First-principles data

NaCl-type ThSe by r2SCAN+rVV10 -> interband contribution to ε2 at 3 eV 5.7, interband contribution to ε2 at 5 eV 5.4
K2AuI (P21/m) by r2SCAN+rVV10 -> potassium 3p occupation number per atom 6.0, centroid of the occupied K 3p PDOS (E_VBM = 0) -14.19 eV, gold 5d occupation number per atom 9.9, centroid of the occupied Au 5d PDOS (E_VBM = 0) -2.72 eV, iodine 5p occupation number per atom 5.7, centroid of the occupied I 5p PDOS (E_VBM = 0) -2.56 eV
Nb2O5 (No. 19) by r2SCAN -> a-axis hole mass mh,a 2.1 m₀, hole effective mass along the b axis 7.9 m₀, hole effective mass along the c axis 9.5 m₀
YbAgK2Cl6 (No. 166) by HSE06 -> theoretical lowest direct bandgap 2.55 eV
HfIr2Si (No. 63) by r2SCAN (remark: metallic, and in good metals electrons carry most of the heat) -> carrier thermal conductivity at 300 K according to the Wiedemann–Franz law 13 W/m-K, bulk-to-shear modulus ratio 2.54, speed of sound (longitudinal) 4.92 km/s, shear sound velocity 2.50 km/s, average sound speed v_avg 2.80 km/s, Debye temperature 336 K, κ_min 0.90 W/m-K
ZrBa2Se4 (No. 139) by r2SCAN+rVV10 -> bulk modulus B0 53 GPa
Sn3Au2Ca (No. 12) by r2SCAN -> mean net atomic charge of Ca from Bader analysis 1.43 e, mean net atomic charge of Au from Bader analysis -1.09 e, mean net atomic charge of Sn from Bader analysis 0.25 e
U3MgK2O11 (No. 167) by r2SCAN -> enthalpy of formation -3.1 eV atom⁻¹
InCoY4 (No. 216) by r2SCAN -> enthalpy of formation -0.3 eV atom⁻¹
Pd9MnSc2 (No. 123) by r2SCAN (remark: metallic, and in good metals electrons carry most of the heat) -> bulk-to-shear modulus ratio 2.74, speed of sound (longitudinal) 4.88 km/s, shear sound velocity 2.42 km/s, average sound speed v_avg 2.71 km/s, Debye temperature 325 K, κ_min 0.87 W/m-K
Y2NiP (Amm2) by r2SCAN -> reflectivity (450 nm) 45 %, reflectivity (550 nm) 48 %, reflectivity (633 nm) 46 %, reflectivity (650 nm) 45 %
Ba2PdZn4Ge3 (P-4m2) by r2SCAN -> Ba 5d partial density of states at the Fermi level per eV per Ba atom 0.29, Pd 4d partial density of states at the Fermi level per eV per Pd atom 0.17, Zn 3d partial density of states at the Fermi level per eV per Zn atom 0.012, Ge 4s partial density of states at the Fermi level per eV per Ge atom 0.017, Ge 4p partial density of states at the Fermi level per eV per Ge atom 0.41